[HSE06] monoclinic HfO₂, N-Nb pair (Nᵢ–Nb_Hf), charge +1, spin 1/2, about C1 symmetry, nucleus: O with 1 Nb at 1.98 Å and 2 Hf at 2.10 to 2.14 Å, 2.9 Å from the atom with the most spin (remark: this charge is never the stable one; the sign means little, as η is near 1): oxygen-17 quadrupole coupling constant (QCC) = -2.33 MHz, EFG asymmetry (V_xx − V_yy)/V_zz = 0.93
[HSE06] ordered Hf₀.₅Zr₀.₅O₂ (space group Pc, no. 7), W-N pair (W_Hf–N_O), polar orthorhombic phase, Hf and Zr in alternate (001) planes, charge 0, spin 1/2, on the O site with 2 Hf and 1 Zr at a mean 2.11 Å, about C1 symmetry, nucleus: O with 1 W at 2.01 Å, 1 Hf at 2.05 Å and 1 Zr at 2.19 Å, 2.01 Å from the atom with the most spin (remark: the sign means little, as η is near 1): oxygen-17 quadrupole coupling constant (QCC) = -2.50 MHz, EFG asymmetry (V_xx − V_yy)/V_zz = 0.92
[r2SCAN on HSE06 geometries] zincite (ZnO), Zn-site vanadium, charge +1, spin 1, about C3v symmetry, nucleus: O with 1 V at 1.92 Å and 3 Zn at 2.02 Å, 1.92 Å from the atom with the most spin: oxygen-17 quadrupole coupling constant (QCC) = 0.11 MHz, local spin population from Voronoi analysis = 0.036 electrons
[r2SCAN on HSE06 geometries] monoclinic ZrO₂ (space group P2₁/c, no. 14), Zr-site vanadium, charge -1, spin 1, about C1 symmetry, nucleus: O with 3 Zr at 2.13 to 2.26 Å and 1 V at 2.19 Å, 2.19 Å from the atom with the most spin: oxygen-17 quadrupole coupling constant (QCC) = -0.98 MHz, local spin population from Voronoi analysis = 0.014 electrons
[r2SCAN on HSE06 geometries] rutile TiO₂ (space group P4₂/mnm, no. 136), Ti-site Co (Co_Ti), charge 0, spin 1/2, about C1 symmetry, nucleus: O with 3 Ti at 1.94 to 1.96 Å, 4.05 Å from the atom with the most spin (remark: a lower, rearranged state exists): oxygen-17 quadrupole coupling constant (QCC) = 1.40 MHz, local spin population from Voronoi analysis = 0.005 electrons
[DD-PBE0 on HSE06 geometries] α-Al₂O₃ (space group R-3c, no. 167), Cu-Ca pair (Cuᵢ–Ca_Al), charge +2, spin 1, about C1 symmetry, nucleus: O with 4 Al at 1.90 to 2.13 Å and 1 Cu at 1.92 Å, 1.92 Å from the atom with the most spin (remark: the sign means little, as η is near 1): oxygen-17 quadrupole coupling constant (QCC) = -3.43 MHz
[r2SCAN on HSE06 geometries] monoclinic Ga₂O₃, Zn-Fe pair (Zn_Ga–Fe_Ga), charge 0, spin 2, on the Ga site with 4 O at a mean 1.84 Å and the Ga site with 6 O at a mean 2.00 Å, about C1 symmetry, nucleus: O with 1 Fe at 1.75 Å, 1 Zn at 2.03 Å and 1 Ga at 2.05 Å, 1.75 Å from the atom with the most spin: oxygen-17 quadrupole coupling constant (QCC) = -5.61 MHz, local spin population from Voronoi analysis = 0.134 electrons
[PBEsol on HSE06 geometries] alpha-quartz SiO2 (space group P3221), Al on Si's site next to interstitial Li, charge -1, spin 1/2, about C1 symmetry, nucleus: O with 2 Si at 1.66 to 1.73 Å and 1 Li at 1.83 Å, 1.73 Å from the atom with the most spin (remark: this charge is never the stable one; the sign means little, as η is near 1): oxygen-17 quadrupole coupling constant (QCC) = 2.97 MHz
[r2SCAN on HSE06 geometries] rutile GeO₂, Ge-site Fe (Fe_Ge), charge +1, spin 3/2, about D2h symmetry, nucleus: O with 3 Ge at 1.87 to 1.90 Å, 3.44 Å from the atom with the most spin, mean of 4 alike: oxygen-17 quadrupole coupling constant (QCC) = 7.89 MHz, local spin population from Voronoi analysis = 0.013 electrons
[r2SCAN on HSE06 geometries] hafnon (HfSiO₄), vacancy-F pair (V_O–F_O), charge -2, spin 1/2, about Cs symmetry, nucleus: O with 1 Si at 1.75 Å and 2 Hf at 2.08 to 2.20 Å, 3.91 Å from the atom with the most spin, mean of 2 alike (remark: the sign means little, as η is near 1): oxygen-17 quadrupole coupling constant (QCC) = -2.93 MHz